Task: estimate the r2SCAN+U result for BaMnVF7 (space group C2/c).
Answer: electric field gradient Vzz at Ba -10.8 ×10²¹ V/m², EFG asymmetry (Ba) 0.74, absolute value of the nuclear quadrupole coupling constant of barium 61.7 MHz, highest nuclear quadrupole resonance frequency of barium 33.5 MHz, electric field gradient Vzz at Mn -3.59 ×10²¹ V/m² and EFG asymmetry (Mn) 0.87

Q: What does r²SCAN give for monoclinic Nb₆FeRu₅ (space group C2/m)?
A: The electric field gradient Vzz at Fe is -1.31 ×10²¹ V/m² and the EFG asymmetry (Fe) is 0.90.

Q: What does r2SCAN+U give for AgCuIrO4 (space group Imma)?
A: The electric field gradient Vzz at Ag is -4.21 ×10²¹ V/m², the EFG asymmetry (Ag) is 0.91, the electric field gradient Vzz at Cu is -10.4 ×10²¹ V/m², the EFG asymmetry (Cu) is 0.32, the absolute value of the nuclear quadrupole coupling constant of copper is 55.5 MHz and the highest nuclear quadrupole resonance frequency of copper is 28.2 MHz.

Q: What does r²SCAN give for tetragonal W₂MoMn₅B₂ (space group P4/mbm)?
A: The electric field gradient Vzz at B is -0.65 ×10²¹ V/m², the EFG asymmetry (B) is 0.25, the absolute value of the nuclear quadrupole coupling constant of boron is 0.640 MHz and the highest nuclear quadrupole resonance frequency of boron is 0.323 MHz.

Task: estimate the r2SCAN+rVV10 result for rhombohedral Rb₃Tl₃GeI₈ (space group R3̄m).
Answer: electric field gradient Vzz at Rb 2.20 ×10²¹ V/m², EFG asymmetry (Rb) 0.56, absolute value of the nuclear quadrupole coupling constant of rubidium 7.12 MHz, highest nuclear quadrupole resonance frequency of rubidium 3.74 MHz, electric field gradient Vzz at Tl 4.55 ×10²¹ V/m² and EFG asymmetry (Tl) 0.92

Q: What does r²SCAN give for tetragonal BaMnCuAs₂ (space group I4̄m2)?
A: The electric field gradient Vzz at As is -4.19 ×10²¹ V/m², the EFG asymmetry (As) is 0.43, the absolute value of the nuclear quadrupole coupling constant of arsenic is 31.5 MHz and the highest nuclear quadrupole resonance frequency of arsenic is 16.2 MHz.

Task: estimate the r2SCAN+rVV10 result for orthorhombic NaSr₂BiS₄ (space group Imma).
Answer: electric field gradient Vzz at Na -0.149 ×10²¹ V/m², EFG asymmetry (Na) 0.83, absolute value of the nuclear quadrupole coupling constant of sodium 0.376 MHz, highest nuclear quadrupole resonance frequency of sodium 0.208 MHz, electric field gradient Vzz at Bi -21.0 ×10²¹ V/m² and EFG asymmetry (Bi) 0.11

Task: estimate the r²SCAN result for hexagonal Y₃NiRh₂In₃ (space group P6̄2m).
Answer: electric field gradient Vzz at Y -3.43 ×10²¹ V/m², EFG asymmetry (Y) 0.80, electric field gradient Vzz at Ni 2.28 ×10²¹ V/m², EFG asymmetry (Ni) 0.00, absolute value of the nuclear quadrupole coupling constant of nickel 8.95 MHz and highest nuclear quadrupole resonance frequency of nickel 4.47 MHz

Task: estimate the r²SCAN result for monoclinic CoSe₅ (space group P2/m).
Answer: electric field gradient Vzz at Co 0.98 ×10²¹ V/m², EFG asymmetry (Co) 0.36, absolute value of the nuclear quadrupole coupling constant of cobalt 10.0 MHz and highest nuclear quadrupole resonance frequency of cobalt 2.11 MHz

Q: What does r²SCAN give for orthorhombic YScCu₄ (space group Immm)?
A: The electric field gradient Vzz at Cu is 5.70 ×10²¹ V/m², the EFG asymmetry (Cu) is 0.21, the absolute value of the nuclear quadrupole coupling constant of copper is 30.3 MHz and the highest nuclear quadrupole resonance frequency of copper is 15.3 MHz.

Q: What does r²SCAN give for rhombohedral Sc₄MgZnGa₂ (space group R3̄m)?
A: The electric field gradient Vzz at Mg is -0.40 ×10²¹ V/m², the EFG asymmetry (Mg) is 0.00, the absolute value of the nuclear quadrupole coupling constant of magnesium is 1.94 MHz, the highest nuclear quadrupole resonance frequency of magnesium is 0.581 MHz, the electric field gradient Vzz at Zn is 1.15 ×10²¹ V/m² and the EFG asymmetry (Zn) is 0.00.

Task: estimate the r2SCAN+rVV10 result for monoclinic Rb₂CeYSe₄ (space group P2/m).
Answer: electric field gradient Vzz at Y 1.63 ×10²¹ V/m² and EFG asymmetry (Y) 0.03

Task: estimate the r²SCAN result for monoclinic Ba₂Cu₃ZnF₁₄ (space group C2/c).
Answer: electric field gradient Vzz at Ba 2.86 ×10²¹ V/m², EFG asymmetry (Ba) 0.95, absolute value of the nuclear quadrupole coupling constant of barium 16.3 MHz, highest nuclear quadrupole resonance frequency of barium 9.30 MHz, electric field gradient Vzz at Zn 4.20 ×10²¹ V/m² and EFG asymmetry (Zn) 0.63

Task: estimate the r2SCAN+rVV10 result for tetragonal LaIn₂Sb (space group P4/mmm).
Answer: electric field gradient Vzz at La 2.00 ×10²¹ V/m², EFG asymmetry (La) 0.00, absolute value of the nuclear quadrupole coupling constant of lanthanum 9.97 MHz, highest nuclear quadrupole resonance frequency of lanthanum 2.14 MHz, electric field gradient Vzz at In -12.7 ×10²¹ V/m² and EFG asymmetry (In) 0.56

Task: estimate the r²SCAN result for tetragonal ordered YMg₀.₈Zn₀.₂ (space group P4/mmm).
Answer: electric field gradient Vzz at Zn -0.65 ×10²¹ V/m², EFG asymmetry (Zn) 0.00, absolute value of the nuclear quadrupole coupling constant of zinc 1.91 MHz and highest nuclear quadrupole resonance frequency of zinc 0.572 MHz

Q: What does r²SCAN give for tetragonal RbTl(SH)₂ (space group I4/m)?
A: The electric field gradient Vzz at H is 2.06 ×10²¹ V/m², the EFG asymmetry (H) is 0.01, the absolute value of the nuclear quadrupole coupling constant of hydrogen is 0.142 MHz, the highest nuclear quadrupole resonance frequency of hydrogen is 0.107 MHz, the electric field gradient Vzz at S is 16.3 ×10²¹ V/m² and the EFG asymmetry (S) is 0.02.

Task: estimate the r2SCAN+rVV10 result for monoclinic Tl₄GeCl₆ (space group Cc).
Answer: electric field gradient Vzz at Ge -11.1 ×10²¹ V/m², EFG asymmetry (Ge) 0.30, absolute value of the nuclear quadrupole coupling constant of germanium 52.4 MHz and highest nuclear quadrupole resonance frequency of germanium 8.67 MHz

Q: What does r²SCAN give for LaYGaAl (space group Amm2)?
A: The electric field gradient Vzz at Ga is -2.54 ×10²¹ V/m², the EFG asymmetry (Ga) is 0.13, the absolute value of the nuclear quadrupole coupling constant of gallium is 10.5 MHz, the highest nuclear quadrupole resonance frequency of gallium is 5.26 MHz, the electric field gradient Vzz at Al is 0.73 ×10²¹ V/m² and the EFG asymmetry (Al) is 0.20.

Task: estimate the r²SCAN result for Ba2ScRuO6 (space group Fm-3m).
Answer: electric field gradient Vzz at Ba 0.198 ×10²¹ V/m², EFG asymmetry (Ba) 0.00, absolute value of the nuclear quadrupole coupling constant of barium 1.13 MHz, highest nuclear quadrupole resonance frequency of barium 0.566 MHz, electric field gradient Vzz at Sc -0.178 ×10²¹ V/m² and EFG asymmetry (Sc) 0.00

Q: What does r²SCAN give for orthorhombic Mg₂ZnGa (space group Amm2)?
A: The electric field gradient Vzz at Zn is 5.17 ×10²¹ V/m², the EFG asymmetry (Zn) is 0.10, the absolute value of the nuclear quadrupole coupling constant of zinc is 15.3 MHz, the highest nuclear quadrupole resonance frequency of zinc is 4.57 MHz, the electric field gradient Vzz at Ga is 7.95 ×10²¹ V/m² and the EFG asymmetry (Ga) is 0.26.

Task: estimate the r2SCAN+rVV10 result for tetragonal RbMg₄Sb₂As (space group P4/mmm).
Answer: electric field gradient Vzz at Rb -0.081 ×10²¹ V/m², EFG asymmetry (Rb) 0.00, absolute value of the nuclear quadrupole coupling constant of rubidium 0.262 MHz, highest nuclear quadrupole resonance frequency of rubidium 0.131 MHz, electric field gradient Vzz at Mg -1.74 ×10²¹ V/m² and EFG asymmetry (Mg) 0.28

Task: estimate the r²SCAN result for Y4Mg3Al (space group R-3m).
Answer: electric field gradient Vzz at Al -0.13 ×10²¹ V/m², EFG asymmetry (Al) 0.00, absolute value of the nuclear quadrupole coupling constant of aluminum 0.464 MHz and highest nuclear quadrupole resonance frequency of aluminum 0.139 MHz

Q: What does r²SCAN give for tetragonal ScCo₄Ge₂ (space group P4₂/mnm)?
A: The electric field gradient Vzz at Sc is 1.99 ×10²¹ V/m², the EFG asymmetry (Sc) is 0.45, the absolute value of the nuclear quadrupole coupling constant of scandium is 10.6 MHz, the highest nuclear quadrupole resonance frequency of scandium is 2.22 MHz, the electric field gradient Vzz at Co is 1.99 ×10²¹ V/m² and the EFG asymmetry (Co) is 0.32.

Q: What does r2SCAN+rVV10 give for NaAgSnI4 (space group Imma)?
A: The electric field gradient Vzz at Sn is -3.08 ×10²¹ V/m² and the EFG asymmetry (Sn) is 0.35.

Task: estimate the r²SCAN result for tetragonal La₂NiPd₃Al₄ (space group P4̄m2).
Answer: electric field gradient Vzz at La 3.68 ×10²¹ V/m², EFG asymmetry (La) 0.66, absolute value of the nuclear quadrupole coupling constant of lanthanum 18.3 MHz, highest nuclear quadrupole resonance frequency of lanthanum 3.75 MHz, electric field gradient Vzz at Ni 1.65 ×10²¹ V/m² and EFG asymmetry (Ni) 0.00

Q: What does r²SCAN give for trigonal Hf₃CPN (space group P3̄m1)?
A: The electric field gradient Vzz at C is 0.50 ×10²¹ V/m², the EFG asymmetry (C) is 0.00, the electric field gradient Vzz at P is 0.16 ×10²¹ V/m², the EFG asymmetry (P) is 0.00, the electric field gradient Vzz at N is -0.43 ×10²¹ V/m² and the EFG asymmetry (N) is 0.00.

Q: What does r²SCAN give for orthorhombic Sc₇Fe₂Se₂ (space group Imm2)?
A: The electric field gradient Vzz at Fe is -4.51 ×10²¹ V/m² and the EFG asymmetry (Fe) is 0.06.

Q: What does r²SCAN give for orthorhombic ordered Sr₀.₅Ca₁.₅Au (space group Pmc2₁)?
A: The electric field gradient Vzz at Sr is 1.86 ×10²¹ V/m², the EFG asymmetry (Sr) is 0.29, the absolute value of the nuclear quadrupole coupling constant of strontium is 13.7 MHz and the highest nuclear quadrupole resonance frequency of strontium is 2.27 MHz.

Q: What does r2SCAN+rVV10 give for orthorhombic RbZnCl₃ (space group Cmc2₁)?
A: The electric field gradient Vzz at Rb is 2.66 ×10²¹ V/m², the EFG asymmetry (Rb) is 0.19, the absolute value of the nuclear quadrupole coupling constant of rubidium is 8.59 MHz, the highest nuclear quadrupole resonance frequency of rubidium is 4.32 MHz, the electric field gradient Vzz at Zn is -4.47 ×10²¹ V/m² and the EFG asymmetry (Zn) is 0.32.

Q: What does r2SCAN+rVV10 give for 1T-ZrTe2 (space group P-3m1)?
A: The electric field gradient Vzz at Zr is -4.24 ×10²¹ V/m², the EFG asymmetry (Zr) is 0.00, the absolute value of the nuclear quadrupole coupling constant of zirconium is 18.0 MHz, the highest nuclear quadrupole resonance frequency of zirconium is 5.41 MHz, the electric field gradient Vzz at Te is -2.02 ×10²¹ V/m² and the EFG asymmetry (Te) is 0.00.

Q: What does r²SCAN give for tetragonal Ca₂MnAu₄Ga₃ (space group P4̄m2)?
A: The electric field gradient Vzz at Ca is 0.85 ×10²¹ V/m², the EFG asymmetry (Ca) is 0.47, the absolute value of the nuclear quadrupole coupling constant of calcium is 0.837 MHz, the highest nuclear quadrupole resonance frequency of calcium is 0.175 MHz, the electric field gradient Vzz at Mn is 0.43 ×10²¹ V/m² and the EFG asymmetry (Mn) is 0.00.

Task: estimate the r²SCAN result for La2CrC2 (space group P42/mnm).
Answer: electric field gradient Vzz at La -18.8 ×10²¹ V/m², EFG asymmetry (La) 0.47, absolute value of the nuclear quadrupole coupling constant of lanthanum 93.7 MHz, highest nuclear quadrupole resonance frequency of lanthanum 19.6 MHz, electric field gradient Vzz at Cr -2.72 ×10²¹ V/m² and EFG asymmetry (Cr) 0.15